Simulation summary

compound	system	theory	remark	result
gaseous GaH2Et	name: ethyldihydridogallium	ωB97X-D3(BJ)	-	charge on the Ga atom from Hirshfeld population analysis (HPA) 0.43 e; stockholder (Hirshfeld) charge on each H atom attached solely to the central Ga -0.14 e; sum of Hirshfeld atomic charges over the CH2CH3 ligand -0.16 e
first intermediate in the aqueous cleavage of the Si-Si bond of Si(SiH3)2(OH)-SiH3 (a cluster model of silicon) by HF2⁻	1 further explicit water, etchant at 1 mol/L, associative path; at this point: adduct	B3LYP-D4/C-PCM	-	interatomic distance r(Si-Si) for the bond to the departing group 2.348 angstrom; Si-F bond length (entering group) 1.911 angstrom; angle between the newly formed bond and the leaving-group bond 85 °
Zr$_{2}$Al$_{2}$O$_{7}$ with an amorphous structure	one He atom, bottleneck of one simulation cell, ring of 2 Al + 2 Zr + 4 O, centred 1.34 Å from the closest atom of the pristine glass, closest contact He···Al 1.83 Å	PBE0-D3(BJ) on r2SCAN+rVV10 geometries	not checked against measurements; a learned potential made the glass; bonds of the glass change	permeation energy barrier ΔE$_{perm}$ (top of the easiest pathway through the glass, with the free gas as zero) 1.77 eV; E$_{a}$ for diffusion (highest transition state on the easiest route through the glass vs. the most stable site) 1.58 eV
gas-phase protolysis transition state [MoCl$_{5}$···HN(CH$_{3}$)$_{2}$]‡ leading to Mo(N(CH$_{3}$)$_{2}$)Cl$_{4}$ + HCl	S = 1/2 pathway	ωB97X-D3(BJ)	-	d(Mo–Cl) of the breaking bond 2.72 angstrom; Mo-Cl Mayer bond order (breaking bond) 0.50; d(H–N) of the breaking bond 1.48 angstrom; H-N Mayer bond order (breaking bond) 0.20; length of the forming Mo–N bond 1.99 angstrom; Mayer bond order of the forming Mo-N bond 0.87
glassy Ga$_{2}$O$_{3}$	Ga atom (bonded to 5 O; 3.61 Å from the defect) at interstitial H (charge -1; as H on metal; nearest metals Ga at 1.7 Å, Ga at 1.8 Å, Ga at 2.6 Å, Ga at 3.2 Å and Ga at 3.4 Å)	r²SCAN	such values missed their lab check; a learned potential made the glass; usually not the lowest form at this charge; the sign means little, as η is near 1	NQCC C_Q for Ga-71 17.1 MHz; η (EFG) 0.91
Lu-substituted Ga$_{0.75}$Sc$_{0.25}$N in the zinc blende structure, with a Lu cation site fraction of 16.7%	relaxed lattice parameters and positions (zero stress), one Ga$_{28}$Sc$_{12}$Lu$_{8}$N$_{48}$ SQS, no configurational averaging	r2SCAN+rVV10	-	effective number of nearest neighbors of N 3.9; mean bond length of nitrogen atoms 2.018 angstrom
tungsten adatoms on the (110) face of tungsten	simulation cell of 1.14 nm² in the surface plane	RPBE//rev-vdW-DF2	not checked against measurements	average formation energy per adsorbate at a coverage of 0.9 nm⁻², relative to bulk W 1.20 eV; average formation energy per adsorbate at a coverage of 14.1 nm⁻², relative to bulk W 0.01 eV
Ru (0001), bare	reaction Mo(NMe2)4 → Mo(NMe2)3* + NMe2* (Mo(NMe2)4 = tetrakis(dimethylamido)molybdenum), surface cell area 1.01 nm², p = 10 Pa	transition-state theory on r2SCAN+rVV10	this method missed its lab check on sticking probabilities; a structure isn't fully relaxed; crowded by its periodic images; the path was followed in a higher electronic state; with estimated vibrations	log10 of the forward prefactor in s⁻¹ at 250 °C, with the adsorbed state as the initial state 13.2; log10 of the rate constant from the adsorbed state in s⁻¹ at 250 °C 9.9
bare Si(100), with buckled dimers (p(2×2))	band of the umbrella of CH3 bonded to N (4 modes per cell) at the reacting site after the step Hf(NEtMe)4 → Hf(NEtMe)3* + NEtMe*, 1.2 nm² cell	PBEsol	not checked against measurements; the product may have lower forms	infrared band strength per cell for out-of-plane polarisation 2.3 km/mol
gas-phase silylation reaction TiF$_{4}$ + Si$_{2}$H$_{6}$ → Ti(SiH$_{3}$)F$_{3}$ + SiH$_{3}$F	-	ωB97M-V//ωB97X-D3(BJ)	-	κ$_{Eck}$ at 100 °C for the highest-lying TS 1; κ$_{Eck}$ at 200 °C for the highest-lying TS 1; κ$_{Eck}$ at 300 °C for the highest-lying TS 1; κ$_{Eck}$ at 400 °C for the highest-lying TS 1
gas-phase reaction MoO2Br2 + Si(NH2)(OSiH3)3 → MoO2(NHSi(OSiH3)3)Br + HBr	second reactant: a molecular model of an amino group on oxide; surface modeled: silicon oxynitride	ωB97M-V//ωB97X-D3(BJ)	not checked against measurements; another of the model's groups binds in the highest saddle, which may lie too low	H(TS) − H(separated reactants) at 298 K on the singlet (S = 0) surface 36.0 kJ/mol
glassy InGaZnO$_{4}$	In atom (neighbours O at 2.07, 2.07, 2.08, 2.17 and 2.38 Å; nearest metal In at 3.20 Å; 3.88 Å from the defect) at interstitial H (charge 0; as H on metal; nearest metals Zn at 1.7 Å, Zn at 2.0 Å, Ga at 2.7 Å, Zn at 2.9 Å and In at 3.2 Å)	r²SCAN	a learned potential made the glass; this form is never the stable one in HSE06	site-projected s spin magnetisation (PAW sphere) -0.001 electrons; atomic p spin population (PAW sphere) -0.001 electrons; on-site d spin population (PAW sphere) 0.000 electrons
conversion of surface-bound MoO$_{2}$Br$_{2}$ and BH$_{2}$ into surface-bound MoO$_{2}$Br and BH$_{2}$Br on Mo(110)	-	optB88-vdW//rev-vdW-DF2	this method puts whole depositions too far uphill	reaction energy E$_{rxn}$, non-interacting separate adsorbates 0.79 eV
baddeleyite-type HfO$_{2}$	niobium atom occupying a hafnium lattice site (NbHf)	G₀W₀@r2SCAN + r2SCAN relaxation energies	less sure for a partly filled d or f shell; the host's gap may be too narrow; not converged with the cell's size; not checked against measurements	transition level ε(+1/0) measured from the VBM 3.82 eV
formation of the Cl⁺ fragment ion from gaseous SiCl(NH$_{3}$)⁺ by neutral loss of Si(NH$_{3}$)	-	ωB97M-V//ωB97X-D3(BJ)	not checked against measurements	dissociation energy (T = 0 K) 11.38 eV
ion-pair production in the gas phase (e + ScCl$_{3}$(OH$_{2}$) → ScCl$_{2}$(OH$_{2}$)⁺ + Cl⁻ + e)	-	ωB97M-V//ωB97X-D3(BJ)	not checked against measurements	thermochemical threshold at 0 K 7.90 eV